LDA predicts that neutral antisite indium on the gallium sublattice (site 2 of 2) in GaInScN3 (C2, No. 5) (relative to the pure elements, supercell of 36 atoms) (remark: doubtful: it includes the strain energy of another functional's geometry) has a formation enthalpy of 0.53 eV.

PET-OMat-S (machine-learned potential) predicts that neutral antisite platinum on the copper sublattice in Cu3Pt4 (R3, No. 146) (28-atom simulation cell, Cu-rich chemical potentials) has a formation enthalpy of 0.33 eV.

r2SCAN+D3(BJ) predicts that a neutral I-on-Te antisite in HfTeHI (R3m) (28-atom cell, from the pure elements) has a formation enthalpy of 0.74 eV.

vdW-DF2 gives neutral hydrogen in an interstitial position in β-Hg (I4/mmm, No. 139) (relative to the pure elements, supercell of 32 atoms) (remark: doubtful: it includes the strain energy of another functional's geometry) a formation enthalpy of 1.65 eV.